Calculated properties

At the PBEsol on HSE06 bands + SOC level, Zn<sub>3</sub>S<sub>2</sub>Te (P3m1) (biaxially strained by -1% in the (0001) plane) shows a one-third of the trace of the electron mobility tensor at room temperature of 459.1 cm² V⁻¹ s⁻¹, an average electron mobility μ<sub>e</sub> parallel to the strain plane at room temperature of 441.4 cm² V⁻¹ s⁻¹, an electron drift mobility at room temperature, perpendicular to the strain plane of 494.7 cm² V⁻¹ s⁻¹, a directionally averaged hole mobility at room temperature of 112.5 cm² V⁻¹ s⁻¹, an average hole mobility in the strained plane at room temperature of 167.9 cm² V⁻¹ s⁻¹ and a mobility of holes along the normal to the strained plane at room temperature of 1.835 cm² V⁻¹ s⁻¹.
According to r²SCAN, CoGa<sub>2</sub> (P4/mmm) (biaxially strained by +2% in the (110) plane) has a strain perpendicular to the (110) plane of -1.872 %.
At the rMS-RPBEl level, Sr2CuO3 (Immm) shows a DOS near E<sub>F</sub> (about ±0.2 eV) of 0.118 states/eV per atom.
According to PBEsol, MnPt<sub>3</sub>Ga<sub>2</sub> (P-3m1) (remark: not the ground state) has an E<sub>f</sub> of -0.50 eV atom⁻¹.
At the PET-OMat-S (machine-learned potential) level, Mg<sub>4</sub>Zn<sub>2</sub>S<sub>4</sub>TeSe (Cm) (remark: without LO-TO splitting) shows a highest Γ-point phonon frequency of 339 1/cm.
According to PBEsol, Nb<sub>4</sub>TiMo<sub>3</sub> (P4/mmm) has a calculated E<sub>gap</sub> of 0.00 eV.
According to HSE06, wurtzite MgSe (P63mc) (-1.5% biaxial strain in the (10-10) plane) has a calculated E<sub>gap</sub> of 3.62 eV. Measurements on unstrained MgSe (zincblende, F-43m) find a band gap of 4.0 eV.
At the GFN1-xTB (tight binding) level, Pb<sub>4</sub>SnSe<sub>3</sub>Te<sub>2</sub> (R3m) shows a mean atomic volume of 26.7 Å³/atom.
According to PET-OMat-S (machine-learned potential), Mn2C (I4/mcm) has a softest optical mode frequency at q = 0 (negative if unstable) of 42.75 1/cm.
According to PBEsol, IrPdCuGa (F-43m) (+2% biaxial strain in the (001) plane) (remark: without LO-TO splitting) has a highest Γ-point phonon frequency of 212 1/cm.
According to PBEsol, Mg<sub>2</sub>Ga (P6<sub>3</sub>/mmc) has a DOS near E<sub>F</sub> (about ±0.2 eV) of 0.373 states/eV per atom, a direction-averaged ω<sub>p</sub> of 7.447 eV, an in-plane Drude plasma frequency of 7.464 eV, a Drude plasma energy ħω_p along the c axis of 7.413 eV, a (ρλ)_avg over directions of 9.990 10⁻¹⁶ Ω m² and a bulk resistivity × MFP, basal plane of 10.21 10⁻¹⁶ Ω m².
At the PBEsol level, Ge<sub>2</sub>Sn<sub>5</sub>Si (Cmm2) shows a mean atomic volume of 31.4 Å³/atom.